Sr2BiScO6 (space group P2_1/c) by HSE06 -> HSE06 lattice thermal conductivity in the a direction at room temperature from the phonon BTE 3.76 W m-1 K-1, BTE-calculated LTC along the b axis at room temperature using HSE06 3.59 W m-1 K-1, lattice thermal conductivity along the c axis at room temperature (BTE, HSE06) 3.86 W m-1 K-1, phonon MFP at 50% of cumulative κL at room temperature from the HSE06 Boltzmann transport equation 46.5 nm, orientation-averaged phonon thermal conductivity at room temperature excluding phonon-isotope scattering (BTE with the HSE06 hybrid functional) 3.75 W m-1 K-1, relative contribution of four-phonon processes to the scattering of heat-carrying modes at room temperature, from the Boltzmann transport equation with HSE06 8.1 %
Mg5Ge2N6 (space group Pmma), temperature: 300 by HSE06 -> lattice thermal conductivity along the c axis at room temperature (BTE, HSE06) 7.23 W m-1 K-1
Rb2ZnAlAs2Br (space group Cmme) by r²SCAN -> LTC in the direction of easiest heat flow at room temperature from the phonon Boltzmann equation at the r2SCAN level 1.58 W m-1 K-1
PbFe2O4 (space group P2_1) by r2SCAN+U -> net magnetic moment μ 0.00 μB per atom
KBa2CoO4(O2) (space group Ibam) by r2SCAN+U -> net magnetic moment μ 0.00 μB per atom
Na5C4S2 (space group Cmcm) by isotropic Eliashberg theory in r2SCAN -> superconducting critical temperature Tc (isotropic Migdal–Eliashberg, r2SCAN) 3.3 K
ScIn5Se3S6 (space group P6_3cm) by r2SCAN+rVV10 -> calculated direct gap Eg^dir 1.16 eV
MoSb2O6 (space group Aea2) by r²SCAN -> high-frequency dielectric constant 5.62, wavenumber of the lowest optical phonon at the Γ point -26 cm⁻¹, frequency of the highest optical mode at the Γ point (LO–TO splitting included) 966 cm⁻¹
Re3ON (space group R-3m) by Meep, on r2SCAN -> WGP extinction ratio at 365 nm 50.4 dB, WGP transmittance at 365 nm 58 %
BaSnW2O8 (space group P2_1) by r2SCAN+rVV10 -> net magnetic moment μ 0.00 μB per atom
rock-salt lanthanum nitride by r²SCAN -> shear modulus G 72 GPa, Young's modulus (Y) 183 GPa
TmAuTe2 (space group C2/m) by r2SCAN+rVV10 -> V/N 29.1 Å3/atom